[DFT-HSE06] orthorhombic rubidium barium orthophosphate (Pnma, #62): computed band gap = 6.97 eV
[DFT-r2SCAN] monoclinic Hf2Zr3Co2 (C2/m, #12): computed band gap = 0.00 eV
[DFT-HSE06] tetragonal Cu2BeSiS4 (I-42m, #121): computed band gap = 2.71 eV
[r2SCAN+rVV10] CaHgBr2 (R-3m): computed band gap = 3.47 eV
[DFT-r2SCAN] Ta8O13(SO4)8 (R-3): computed band gap = 0.85 eV
[DFT-r2SCAN] orthorhombic HfTa3Ni2 (Fmm2, #42): computed band gap = 0.00 eV
[r2SCAN+rVV10] rhombohedral Ag3Sn3Se8 (R-3m, #166): computed band gap = 0.00 eV
[DFT-HSE06] tetragonal MgHgCd2Se4 (I-42m, #121): computed band gap = 1.61 eV